| compound | space group | case | method | remark | result |
|---|---|---|---|---|---|
| MoRu2 | P63/mmc | (0001) surface, 6.5 Å film | HSEsol | - | density of states within about 0.2 eV of the Fermi energy 0.886 states/eV per atom |
| trigonal Mn₂AlO₆ (10-10) | P-31m | 8.1 Å slab | HSE06 hybrid DFT | - | highest spin moment of any atom 2.639 Bohr magnetons |
| trigonal titanium disilicide | P3₂12 | Re_Ti center, 1/9 substitution | SCAN+rVV10 | - | density of states within about 0.4 eV of the Fermi energy 0.324 states/eV per atom |
| monoclinic TaWS₃Se | Pm | Hᵢ (q = 0) center, 24 atoms per supercell | HSE06+D3(BJ) | - | density of states within about 0.4 eV of the Fermi energy 0.253 states/eV per atom |
| tetragonal TiIr₄Zn₂Ga | P4/mmm | Nb_Ti center, 1/4 substitution | MACE-MPA-0 (machine-learned potential) | - | ΔE_sub 1.03 eV |
| triclinic Cu₄AlGa₃Se₂Te₆ | P1 | - | PBEsol+D3(BJ) | - | calculated bandgap 0.00 eV |
| tetragonal V₄AgTe₈ | I-4m2 | S_Te center (4-fold site), 1/16 substitution | DFT-LDA | doubtful: it includes the strain energy of another functional's geometry | ΔE_sub -0.67 eV |
| MgZn3Ag2F10 | Cm | - | DFT-LDA | - | heat of formation -2.38 eV/atom |